Formula; System; Theory; Remark; lg(k_rev/s⁻¹) at 300 °C, site-normalised, unit coverages
reaction Si2H6* → 2 SiH3* on Si-terminated IrSi(011) (axes b < a < c) precovered with 5.1 F per nm²; slab cell with a surface area of 1.57 nm²; harmonic transition-state theory on r2SCAN+rVV10//rev-vdW-DF2; "the same calculation in rev-vdW-DF2 missed its lab check on clean surfaces' barriers; only an estimate, as no saddle converged; further bonds break past the saddle"; -17.0
CH₃OH* + O* → CH₃O* + OH* over Mo(110) at an O precoverage of 10.7 per nm²; slab cell with a surface area of 1.12 nm²; harmonic transition-state theory on r2SCAN+rVV10//rev-vdW-DF2; "the same calculation in rev-vdW-DF2 missed its lab check on clean surfaces' barriers; the layer rearranges into a lower form than its reference; the layer has a lower arrangement that the search missed; the layer rearranges into a higher form than its reference, and a lower one may exist"; 0.7